First-principles data

At the rMS-RPBEl level, Ni1 Pt8 (I4/mmm, tetragonal) (remark: doubtful: it includes the strain energy of another functional's geometry) shows a heat of formation of -0.04 eV atom⁻¹. At the HSE06 hybrid DFT level, Ag1 Br2 Cs1 I1 (I4/mmm, tetragonal) shows a computed electronic band gap of 0.00 eV. According to PET-OMat-S (machine-learned potential), Mg2AsN3 (Cmce) (remark: without LO-TO splitting) has a highest-frequency Γ mode without LO–TO splitting of 906 cm^-1. At the DFT (PBEsol) level, a nanosheet of Cl2 Mg1 (+1% biaxial strain in its plane) shows an electron affinity of 2.26 eV. At the MS2 level, B3 N4 Sb1 (Amm2, orthorhombic) shows a DOS near EF (about ±0.2 eV) of 0.098 states/eV per atom. According to rVV10, Nb2 Rh1 (Fmmm, orthorhombic) has a heat of formation of -0.23 eV atom⁻¹. At the r2SCAN meta-GGA level, ordered Cs0.5Na0.5BiTi2O6 (Amm2, orthorhombic) (-1% biaxial strain in the (001) plane) shows a volume of 13.8 Å^3/atom. At the r2SCAN+rVV10 level, SiSe2 (P6322) shows a direction-averaged hole mass mh (harmonic mean) of 0.747 m0. At the PET-OMat-S (machine-learned potential) level, FeRh2In (P4/mmm) (remark: without LO-TO splitting) shows a highest-frequency Γ mode without LO–TO splitting of 228 cm^-1. According to PET-MAD-S 1.6+D3(BJ) (machine-learned potential), Hg2 Te3 Zn1 (Cmc2_1, orthorhombic) has a bulk modulus B0 of 44 GPa. According to DFT-LDA, Ag1 Al2 Te4 (P-42m, tetragonal) has a DOS near EF (about ±0.2 eV) of 0.445 states/eV per atom, an isotropic shear modulus μ (Hill approximation) of 13.35 GPa, a VRH Young's modulus of 35.80 GPa, a C11 of 52.84 GPa, a C12 of 38.45 GPa and a C13 of 25.82 GPa. According to PET-MAD-S 1.6+D3(BJ) (machine-learned potential), Bi3SbSe2Te4 (Pm) (+1% biaxial strain in the (010) plane) has a volume of 32.6 Å^3/atom. At the HSE12s level, NiPtBi3 (P21/m) (-1.5% uniaxial strain along [001]) shows a DOS near EF (about ±0.2 eV) of 0.444 states/eV per atom. At the SG4 level, Ag1 Al2 Li1 Te4 (I-4, tetragonal) shows an effective mass of electrons of 0.17 m0. At the r2SCAN meta-GGA level, Al1 Nb2 Ru4 Ti1 (R-3m, rhombohedral) (-2% biaxial strain in the (0001) plane) shows a DOS near EF (about ±0.2 eV) of 0.309 states/eV per atom, an energy difference ΔE with respect to the unstrained lattice of 15.76 meV atom⁻¹ and a ⟨σ∥⟩ (tension positive) of -8.838 GPa. Experiment gives C1 Si1 (cubic, F-43m) a smallest direct gap of 6.0 eV (300 K). At the evGW0@r2SCAN level, C1 Si1 (P3m1, trigonal) shows a computed direct gap Eg,dir of 4.060 eV.